First-principles data

DFT (PBEsol) run on Sr2Pt3AuPb4 (P-4m2) finished: calculated band-gap energy = 0.00 eV
DFT (r2SCAN) run on trigonal Ga₂B₆N₅P₃ (P3m1) finished: D_calc = 4.002 g/cm³, mean nearest-neighbour distance = 1.718 Å, cell length a = 2.976 Å, c-axis length = 19.88 Å, Ga-site bond distance averaged over the first neighbor shell = 1.887 Å
DFT (PBEsol) run on orthorhombic Pt₃Ni₂GeSi₄ (Amm2) finished: DOS within ~0.2 eV of E_F = 0.436 states/eV per atom
r2SCAN+D3(BJ) run on monoclinic PNO₂F₆ (C2/m), -2% isotropic strain within the (001) plane finished: strain energy = 2.427 meV/atom, average in-plane stress (tensile positive) = -0.936 GPa
rMS-RPBEl run on tetragonal InSn₃ (I4̄2d) finished: E_f = 0.01 eV/atom
WC run on tetragonal Lu₂BiO₂ (I4/mmm), under 8 GPa finished: DOS within ~0.2 eV of E_F = 0.107 states/eV per atom
DFT (PBEsol) run on Ni2GeS4 (Fd-3m), +3% biaxial strain in the (001) plane finished: DOS within ~0.4 eV of E_F = 0.650 states/eV per atom, average in-plane stress (tensile positive) = 2.072 GPa
PET-OMat-S (machine-learned potential) run on rhombohedral Ba₂IrNiZn₆ (R3̄m), uniaxially strained by +2% along [11̄00] finished: mean atomic volume = 22.4 A^3/atom